Computed values

Task: estimate the HSE06 result for Be$_{2}$Si$_{3}$C$_{4}$ (#111).
Answer: calculated bandgap energy 2.25 eV

Task: estimate the HSE06 result for V2Mo2O11 (P1).
Answer: calculated bandgap energy 2.67 eV